First-principles data

ωB97M-V//ωB97X-D3(BJ) gives gaseous MoOCl2(NHMe2) (name: dichloro(dimethylamine)oxomolybdenum) (remark: not checked against measurements; a ground state's spin is unsure) an adiabatic electron affinity E_ea of 1.21 eV.

ωB97X-D3(BJ) predicts that the transition state of the gas-phase reaction Hf(CH3O)(MeCp)2(CH3) + cyclo[OSiH2OSiH2] → Hf(OSiH2OSiH2OCH3)(MeCp)2(CH3) (singlet path, step 2 of 2; second reactant: a molecular model of a siloxane ring of two Si; surface modeled: silica) has an imag. freq. (abs. value) of 56 cm^-1 and a sum of Hirshfeld atomic charges Σq over the fragment from reactant 1 of 0.22 e.

RPBE//r²SCAN+rVV10 predicts that the reaction Si-H* + SiMe3(OEt) → Si-SiMe3* + EtOH (ligand exchange on a hydrogen-ended surface) on H-covered Si(100)-(2×1) at 1 ML (one H per dimer atom) (cell cross-section 1.18 nm² parallel to the surface) (remark: not checked against measurements) has an E_a (relative to the adsorbed state) of 2.28 eV, an apparent barrier referenced to separated reactants of 2.58 eV, a backward barrier from the adsorbed products of 1.32 eV and an overall energy barrier including desorption (largest rise from any state to a later one) of 2.58 eV.

scalar-relativistic MP2 predicts that the Cu–As pair (neutral atoms, isolated) (lowest-lying state found, measured from the free-atom dissociation limit) (remark: not checked against measurements) has an E_int at R = 1.2 Å of 36.05 eV, an E_int at R = 1.3 Å of 21.64 eV, an E_int at R = 1.4 Å of 12.59 eV, an E_int at R = 1.5 Å of 6.824 eV, an E_int at R = 1.6 Å of 3.168 eV and an E_int at R = 1.8 Å of -0.504 eV.

harmonic transition-state theory on r²SCAN+rVV10//rev-vdW-DF2 gives the reaction Ru(cymene)* + O* → Ru(cyclo[C(C(CH3)2)CHCHC(CH3)CHCH])* + OH* on Ru(0001) (cymene: p-cymene) (remark: the same calculation in rev-vdW-DF2 missed its lab check on barriers; the barrier may be too low, as DFT didn't follow the whole path) a base-10 logarithm of the per-site forward rate constant in s⁻¹ at 200 °C and unit coverages of -2.2, a base-10 logarithm of the per-site forward rate constant in s⁻¹ at 300 °C and unit coverages of 0.5, a base-10 logarithm of the per-site forward rate constant in s⁻¹ at 400 °C and unit coverages of 2.4 and a log10(k_rev/s⁻¹) at 300 °C, per site at unit coverages of 0.9.

PBEsol ΔSCF on r²SCAN geometries gives an interstitial H atom (H_i) in cubic CaF2 (charge +1, atom: F with 1 H at 1.13 Å, 1 F at 2.26 Å and 4 Ca at 2.51 to 2.55 Å, 1.1 Å from the defect) (remark: such values missed their lab check, which had only other elements) a F 1s binding energy shift with respect to the pristine bulk of 2.68 eV.

LAK on r²SCAN geometries predicts that an O atom (bonded to 3 Ga; 3.46 Å from the defect) at an O vacancy (charge 0; the missing O was bonded to 4 Ga; nearest metals Ga at 1.5 Å, Ga at 1.8 Å, Ga at 2.3 Å, Ga at 2.3 Å and Ga at 3.4 Å) in amorphous form of Ga2O3 (remark: such values missed their lab check; a learned potential made the glass) has a ¹⁷O QCC (C_Q) of 5.13 MHz.

rev-vdW-DF2 gives MoH(CO)3* → Mo(CO)3* + H* on Mo(110) a Mo-H separation at the saddle point for the dissociating bond of 3.03 Å, a modulus of the imaginary harmonic frequency of the transition structure on a rigid slab of 694 cm^-1, a net Bader charge of the adsorbate at the transition state of -2.85 e and a zero-point energy contribution to the forward activation barrier of -0.05 eV.